Calculated properties

Formula; Space group; Functional; Remark; Absorption threshold for vertical transitions at α = 1 μm⁻¹ [eV]; Computed absorption threshold measured from the band-gap energy [eV]; Absorption threshold for vertical transitions at α = 10 μm⁻¹ [eV]; Direct-transition absorption coefficient α(589 nm) [per μm]; Photovoltaic efficiency limit of a 0.5 μm film from direct optical transitions [%]
Mn₂Al₄Si₅O₁₈; Cccm; r2SCAN+U shifted to the HSE06 gap; -; 6.99; 1.69; 8.01; 0.00; 0.0
Tb(OH)₂Cl; P2₁/m; r2SCAN shifted to the HSE06 gap; 4f levels left out; 7.00; 0.78; 7.30; 0.00; 0.0
SrBe(OH)₄; I4₁/acd; r2SCAN shifted to the HSE06 gap; -; 6.23; 0.05; 7.33; 0.00; 0.0
CsBi2Br7; P-1; r2SCAN+rVV10 shifted to the HSE06 gap; -; 3.77; 0.09; 3.84; 0.00; 0.4
BaYAgF₆; P3̄1c; r2SCAN shifted to the HSE06 gap; -; 7.76; 2.60; 8.00; 0.00; 0.0
Na₂TlAlO₄; I4̄; r2SCAN shifted to the HSE06 gap; -; 3.40; 0.35; 3.73; 0.00; 1.5
Rb2KAt3; P-3m1; r2SCAN shifted to the HSE06 gap + spin-orbit coupling; -; 3.11; 0.02; 4.44; 0.00; 3.2
Rb₂MgSiS₄; Fddd; r2SCAN+rVV10 shifted to the HSE06 gap; -; 4.79; 0.72; 5.16; 0.00; 0.0
KGdO2; P63/mmc; r2SCAN shifted to the HSE06 gap; -; 5.51; 0.09; 5.72; 0.00; 0.0
Rb₂KFeOF₅; I4mm; r2SCAN+U shifted to the HSE06 gap; -; 3.87; 0.26; 5.28; 0.00; 0.1
YScSi₂O₇; C2; r2SCAN shifted to the HSE06 gap; -; 6.96; 0.28; 7.16; 0.00; 0.0
AcBrF2; Cmcm; r2SCAN shifted to the HSE06 gap; -; 6.33; 0.23; 6.93; 0.00; 0.0
AgBi₂F₁₂; P1̄; r2SCAN+rVV10 shifted to the HSE06 gap; -; 2.93; 0.07; 3.18; 0.00; 3.1
Ba₂SiS₄; Pnma; r2SCAN+rVV10 shifted to the HSE06 gap; -; 4.28; 0.20; 4.57; 0.00; 0.0
LiPaS₃; C2/m; r2SCAN+rVV10 shifted to the HSE06 gap; -; 3.04; 0.18; 3.20; 0.00; 4.1
TlBi₂Cl₇; P1̄; r2SCAN+rVV10 shifted to the HSE06 gap; -; 4.36; 0.25; 4.57; 0.00; 0.0
Cs2Sn(PO4)2; P-3; r2SCAN shifted to the HSE06 gap; -; 6.34; 0.59; 6.63; 0.00; 0.0
Ca₅MgBr₁₂; C2/m; r2SCAN+rVV10 shifted to the HSE06 gap; -; 5.83; 0.18; 6.30; 0.00; 0.0
C₁₂H₁₄BrCuN₂; P1̄; r2SCAN+rVV10 shifted to the HSE06 gap; -; 2.96; 0.01; 4.12; 0.00; 4.3
Rb2Mg2InBr7; I4/mmm; r2SCAN+rVV10 shifted to the HSE06 gap; -; 4.83; 0.47; 4.94; 0.00; 0.0
NaTi₂SbO₆; P4mm; r2SCAN shifted to the HSE06 gap; -; 4.32; 1.16; 4.63; 0.00; 0.0
C₁₀H₁₄O₂; P2₁; r2SCAN+rVV10 shifted to the HSE06 gap; -; 4.89; 0.00; 4.89; 0.00; 0.0
CsNI; C2/m; r2SCAN shifted to the HSE06 gap + spin-orbit coupling; -; 4.33; 0.21; 6.07; 0.00; 0.0
Mg2Te2O7; Cm; r2SCAN shifted to the HSE06 gap; -; 4.72; 0.23; 4.84; 0.00; 0.0
Bi₂TeO₆; P2₁/c; r2SCAN shifted to the HSE06 gap; -; 5.03; 0.12; 5.18; 0.00; 0.0
C₁₄H₃₂MgN₁₀O₁₆; P1̄; r2SCAN+rVV10 shifted to the HSE06 gap; -; 3.34; 0.02; 4.22; 0.00; 0.6
LiCaPaF₈; I4̄; r2SCAN shifted to the HSE06 gap; -; 6.51; 0.01; 6.74; 0.00; 0.0
dolomite-type SrMg(CO₃)₂; -; r2SCAN shifted to the HSE06 gap; -; 7.55; 0.49; 7.75; 0.00; 0.0
Rb₂CuCl₃; Pnma; r2SCAN+rVV10 shifted to the HSE06 gap; -; 4.05; 0.12; 6.08; 0.00; 0.0
alpha-ZrNCl; Pmmn; r2SCAN+rVV10 shifted to the HSE06 gap; -; 2.91; 0.00; 4.20; 0.00; 5.5
Ba(IO₃)₂·H₂O; C2/c; r2SCAN shifted to the HSE06 gap; -; 5.27; 0.05; 5.35; 0.00; 0.0
Tl₂Te₃O₇; P1̄; r2SCAN shifted to the HSE06 gap; -; 3.81; 0.15; 4.13; 0.00; 0.3